Computed values

Ga4Bi3SbS8 (R-3m)
functional: PBEsol
enthalpy of mixing ΔH_mix from the R-3m end members GaBiS₂ and GaSbS₂: 1.587 meV/atom

rhombohedral Ga₄BiSb₃S₈ (#166)
functional: r2SCAN
enthalpy of mixing ΔH_mix from the R-3m end members GaBiS₂ and GaSbS₂: 1.875 meV/atom

monoclinic Ga₂BiSbS₄ (#10)
functional: PBEsol
enthalpy of mixing ΔH_mix from the R-3m end members GaBiS₂ and GaSbS₂: 2.147 meV/atom